First-principles data

Calculations on CoNiGeSi (#4) ((001) biaxial strain, ε = +1%) with PBEsol yield a density of states within about 0.2 eV of the Fermi level of 0.455 states/eV per atom, an energy relative to the unstrained cell of 1.950 meV/atom and a mean in-plane stress, positive in tension of 2.713 GPa. With PBE, we obtain for an isolated sheet of InSb3Se2Te4 (keeping the BiSb3Se2Te4 lattice) (remark: doubtful) an ionization energy of 4.99 eV.